Calculated properties

At the DD-r2SCAN + one-dimensional multiphonon theory with HSE06 coupling level, the Pb(Mg) defect in MgO (Fm-3m, cubic) (net spin 0 μB at charge +2 and 1 μB at charge +1) (remark: from an extrapolated curve; other routes probably dominate; such values missed their lab check badly, and real capture can be far faster) shows a direct multiphonon capture cross-section at 300 K (electron capture at charge +2) of 1.1e-20 cm². According to LAK on r2SCAN geometries, an O atom (bonded to 3 Ga; 3.56 Å from the defect) at interstitial H (charge +1; as a hydroxyl; nearest metals Ga at 2.5 Å, Ga at 2.7 Å, Ga at 2.7 Å, In at 2.7 Å and Ga at 3.3 Å) in a-InGaO (In:Ga = 1:2) (remark: such values missed their lab check; a learned potential made the glass) has a quadrupole coupling C_Q of ¹⁷O of 6.34 MHz. At the HISS level, the Pt(i) defect in α-Al2O3 (R-3c, rhombohedral) (net spin 0 μB at charge +2 and 1 μB at charge +1) (remark: such values missed their lab check) shows a vertical emission energy if radiative (electron capture at charge +2) of 2.82 eV, a vertical photoionization energy (electron release from charge +1) of 6.99 eV, a vertical emission energy if radiative (hole capture at charge +1) of 2.45 eV and a vertical photoionization energy (hole release from charge +2) of 6.62 eV. At the PBEsol ΔSCF on r2SCAN+rVV10 geometries level, a Xe atom (no bond to the surface) of reacted XeF2 (split into Xe (with no bond to the surface) and 2 × F (on Si)) on NH2/H-terminated Si(100)-(2×1) (one of each per dimer, all NH2 on the same side of the dimer row) (coverage 0.85 per nm²) (remark: not checked against measurements; other products may be lower) shows a core-level Xe 3d5/2 binding-energy shift (relative to Xe bonded to 2 F in gaseous XeF2) of -4.41 eV. At the PBEsol on r2SCAN geometries level, the recoil ejection of Ti from the surface of O-modified TiN(100) (N → 2 O, 11.2 per nm²), initially bare (kick along the outward normal to the Ti atom, which has 5 Ti-O bonds to the surface and lies 0.44 Å below the highest atom, 0.71 nm² cell at 0 K) (remark: not checked against measurements; the free atom's calculated spin isn't the real one's) shows a frozen-atom removal energy (to take neutral Ti far away with every atom frozen) of 13.95 eV. According to ωB97M-V/SMD//B3LYP-D4, the wet-chemical oxidation of the Ge-Si bond of the SiGe model cluster Ge(OH)3-SiH3 by AcOOH with HF in water (3 further explicit waters, etchant at 1 mol/L, its parts already together, multistep oxidation) (remark: this method missed its lab check) has an electronic energy of the reactant complex relative to the separated reactants of -41.5 kJ/mol, an electronic energy of the first transition state relative to the separated reactants (Ge-F forms) of -24.7 kJ/mol, an electronic energy of the first intermediate relative to the separated reactants (adduct) of -33.5 kJ/mol, an electronic energy of the second transition state relative to the separated reactants (Si-F forms and Ge-F breaks) of -11.9 kJ/mol, an electronic energy of the second intermediate relative to the separated reactants (with the bond whole) of -27.8 kJ/mol and an electronic energy of the third transition state relative to the separated reactants (H transfer) of -24.7 kJ/mol. At the HSE06 on r2SCAN geometries level, an O atom (bonded to 4 In; 2.83 Å from the defect) at an O vacancy holding one H (charge +1; as H on metal; the missing O was bonded to 4 In; nearest metals In at 1.9 Å, In at 2.3 Å, In at 2.6 Å, In at 2.8 Å and In at 3.3 Å) in a-InGaO (In:Ga = 3:1) (remark: such values missed their lab check; a learned potential made the glass; the sign means little, as η is near 1) shows a quadrupole coupling C_Q of ¹⁷O of 3.52 MHz. At the DD-PBE0 on HSE06 geometries level, the (C(O)–Na(i)) defect complex in low quartz (SiO2) (charge 0, spin 1/2, about C1 symmetry, nucleus: Si with 3 O at 1.61 to 1.64 Å and 1 C at 1.82 Å, 1.82 Å from the atom with the most spin) (remark: the isotropic part lacks core polarization) shows an isotropic ²⁹Si hyperfine coupling a of 47.1 MHz and an axial ²⁹Si hyperfine coupling b (A∥ = a + 2b) of -1.59 MHz. According to ωB97M-V/SMD//B3LYP-D4, the reaction of HCl with Ti(OH)F2–OTi(OH)3 (model compound for TiO2) that cleaves the Ti–O linkage in aqueous solution (3 further explicit waters, etchant at 1 mol/L, its parts already together, a path on which the metal first binds the new group) (remark: this method missed its lab check; includes the metal's uptake of water; the metal may hold too few waters; forms with a further bridge, which can be much lower, were left out) has an electronic energy of the reactant complex relative to the separated reactants of -109.0 kJ/mol, an electronic energy of the intermediate relative to the separated reactants (with the bond whole and a new group other than water on the metal) of -100.6 kJ/mol, an electronic energy of the second transition state relative to the separated reactants (Ti-O breaks) of -70.2 kJ/mol and an electronic energy of the product complex relative to the separated reactants of -95.3 kJ/mol. According to r2SCAN-D4/SMD//B3LYP-D4, aqueous-phase Si-N cleavage by HF + H3PO4 in Si(NH2)3-NHSiH3 (SiN cluster model) (3 further explicit waters, etchant at 1 mol/L, its parts already together, an alternative to the lowest path found, associative path) (remark: this method missed its lab check; the vibrations don't confirm a saddle; ωB97M-V's Si-N barriers are far below those from measured etch rates) has a Gibbs energy barrier at 25 °C (largest rise from the reactants or any minimum reached first) of 43.1 kJ/mol. At the HSE level, the (Ca(Al)–S(N)) defect complex in wurtzite AlN (charge +1, spin 1/2, about Cs symmetry, nucleus: N with 3 Al at 1.83 to 1.85 Å and 1 Ca at 2.16 Å, 3.78 Å from the atom with the most spin, mean of 2 alike) shows an isotropic ¹⁴N hyperfine coupling a of 0.70 MHz, an axial ¹⁴N hyperfine coupling b (A∥ = a + 2b) of 1.16 MHz, a quadrupole coupling eQVzz/h of ¹⁴N of -1.16 MHz, a field-gradient asymmetry η of 0.27, a net spin on the atom (in its Voronoi cell) of 0.022 electrons and a net p spin on the atom (in its PAW sphere) of 0.015 electrons. At the DLPNO-CCSD(T)/CBS//B3LYP-D4 plus ωB97M-V/SMD solvation level, Si–N bond rupture upon HF attack on the silicon nitride model compound Si(OH)3-NH2 in aqueous media (2 further explicit waters, etchant at 1 mol/L, associative path) (remark: this method missed its lab check; the change with temperature is unreliable; ωB97M-V's Si-N barriers are far below those from measured etch rates) shows a log10 of the Eyring rate per bond in s⁻¹ (80 °C, 1 mol/L of etchant) of 7.3. At the G0W0@ωB97X-D3(BJ)//ωB97X-D3(BJ) level, gaseous Ga(OH)3 (name: trihydroxogallium) (remark: not checked against measurements) shows a binding energy of occupied level 8 (counted from the highest, with levels of like energy grouped) of 31.0 eV. According to transition-state theory with Eckart tunneling on r2SCAN-D4//ωB97X-D3(BJ), the abstraction reaction IrH(PF3)4 + NH2 → Ir(PF3)4 + NH3 in the gas phase (remark: not checked against measurements; overstated, as the saddle lies below the reactants; strong spin-orbit coupling is left out) has a log10 of the rate constant in cm³ molecule⁻¹ s⁻¹ (100 °C, high-pressure limit) of -11.5, a log10 of the rate constant in cm³ molecule⁻¹ s⁻¹ (200 °C, high-pressure limit) of -11.9, a log10 of the rate constant in cm³ molecule⁻¹ s⁻¹ (300 °C, high-pressure limit) of -12.1 and a log10 of the rate constant in cm³ molecule⁻¹ s⁻¹ (400 °C, high-pressure limit) of -12.3. According to optB88-vdW//rev-vdW-DF2, the reaction Rh(cod)(Cp)* → Rh(Cp)* + cod* on Rh(211) precovered with 11.2 H per nm² (1.78 nm² cell, cod: 1,5-cyclooctadiene) (remark: the same calculation in rev-vdW-DF2 missed its lab check on clean surfaces' barriers; DFT didn't follow the whole path; the clean surface's value is doubtful) has an energy of the transition state less that on the clean surface, both relative to the gas of 2.20 eV. According to TASK, a vacant O site near the interface of orthorhombic-phase HfO2(100) on amorphous SiO2 (3.0 Å into the amorphous SiO2 from interface 1, at a site bonded to 2 Si) (remark: one site in one model; shallow levels aren't counted) has a stable charge with the Fermi level at the VBM of orthorhombic HfO2 of 2 e and a stable charge with the Fermi level at the CBM of orthorhombic HfO2 of 0.00 e.